DFT results

Q: What does TM give for a neutral Hg interstitial in orthorhombic CdHg₄Zn₃Te₈ (space group Cmm2, orthorhombic) (32-atom cell) (remark: doubtful)?
A: The net spin moment of the cell is 0.245 μB and the largest spin moment on one atom is 0.059 μB.